DFT results

r²SCAN predicts that La2CoAgC (space group P4/mmm) has a C11 of 161 GPa, a C12 of 44.5 GPa, a C13 of 31.3 GPa, a C33 of 233 GPa, a C44 of 24.0 GPa and a C66 of 24.4 GPa.

r²SCAN gives κ-Zr₉Mo₄Co a C11 of 185 GPa, a C12 of 112 GPa, a C13 of 106 GPa, a C33 of 198 GPa and a C44 of 35.8 GPa.

r²SCAN predicts that LaMg₅Ga₂ (space group Immm, No. 71) has a C44 of 19.5 GPa, a C55 of 51.6 GPa and a C66 of 40.3 GPa.

r2SCAN+rVV10 gives C₆H₅NO₇PbS (space group P1̄, No. 2) a C45 of -2.4 GPa, a C46 of -1.1 GPa and a C56 of -1.7 GPa.